We ran r²SCAN on the (010) surface of InGaAlSb3 in Cm (13.3 Å film) (remark: doubtful: it includes the strain energy of another functional's geometry) and found that its γ_surf is 0.5 J/m².